Calculated properties

When orthorhombic MgSn2ZnO4 (space group Imm2, orthorhombic) is calculated with r2SCAN+D3(BJ), the ΔHf is -1.64 eV/atom. When rhombohedral Fe3Ni5 (space group R-3m, rhombohedral) is calculated with PET-OMat-S (machine-learned potential), the ΔHf is -0.02 eV/atom. When Sc3PtGa5 (space group P-62m) is calculated with SCAN+rVV10, the ΔHf is -0.96 eV/atom. When trigonal Zr3S2Se2Te2 (space group P3m1, trigonal) is calculated with HSE06+D3(BJ) (remark: doubtful: it includes the strain energy of another functional's geometry), the ΔHf is -1.45 eV/atom.